Compound & Space group & System & experiment & Functional & Result \\
\hline
GeSi$_{5}$N$_{8}$ & Pm & N-site C ($\mathrm{C_{N}}$) (site 6 of 8), on 1 of 24 sublattice sites & - & HSE06@PBE & theoretical widest DOS gap near the Fermi level E$_{F}$ 3.091 eV; theoretical HOMO-LUMO gap 2.065 eV; cell spin magnetic moment 1 μB; largest single-site spin moment (m$_{max}$) 0.227 μB \\
rock-salt MgO & - & O-site N ($\mathrm{N_{O}}$), on 1 of 27 sublattice sites & undoped MgO (magnesia, Fm-3m): band gap 7.8 eV & DFT-PBE & theoretical widest DOS gap near the Fermi level E$_{F}$ 3.690 eV; theoretical HOMO-LUMO gap 0.000 eV \\